{"formula": "Mg3Zn2O5", "sg": "R-3m", "case": "neutral Li_i defect, 40-atom cell, from the pure elements", "xc": "GGA-PBEsol", "ΔE_f [eV]": 2.6}
{"formula": "MgZn7O8", "sg": "Pm", "case": "neutral O vacancy (site 2 of 8), 32-atom cell, from the pure elements", "xc": "MACE-MPA-0 (machine-learned potential)", "ΔE_f [eV]": 4.8}
{"formula": "Ge3N4", "sg": "I-43d", "case": "neutral N_i defect, 28-atom cell, Ge-rich", "xc": "GGA-PBEsol", "ΔE_f [eV]": 4.2}
{"formula": "MoSi3C4", "sg": "Cm", "case": "neutral Si-on-C antisite (site 8 of 8), 32-atom cell, from the pure elements", "xc": "MACE-MPA-0 (machine-learned potential)", "ΔE_f [eV]": 3.4}